Task: estimate the r2SCAN result for ordered Ba0.75Ca0.25Se [P4/mmm].
Answer: formation energy -2.31 eV/atom

Q: What does HSE06 give for Hg4Zn4S7Se [P3m1]?
A: The calculated band gap is 1.07 eV.

Q: What does rSCAN give for monoclinic HfO2 [P2_1/c]?
A: The mean electron effective mass is 1.45 m_e.

Q: What does r2SCAN give for Ag7AuCd2Sb [Cm] (lattice parameters set to Ag7AuGa2Sb values)?
A: The calculated band gap is 0.00 eV.

Task: estimate the PBEsol result for ZrMn2 [Fd-3m].
Answer: density of states within about 0.2 eV of the Fermi level 1.092 states/eV per atom, spin polarisation near the Fermi level 36.09 % and largest spin moment on one atom 0.788 μB

Q: What does r2SCAN give for ZnSbAs [P3m1] (-4.5% biaxial strain in the (0001) plane, other dimensions held)?
A: The density of states within about 0.2 eV of the Fermi level is 0.318 states/eV per atom, the mean Fermi velocity is 10.73 10⁵ m/s, the energy relative to the unstrained cell is 48.28 meV/atom and the mean in-plane stress, positive in tension is -8.609 GPa.

Task: estimate the GW (G₀W₀@r2SCAN) result for C10H6F6N2O2 [P-1].
Answer: calculated smallest direct gap 5.619 eV

Task: estimate the PBEsol result for PbMgSeTe [P2/m].
Answer: calculated smallest direct gap 0.328 eV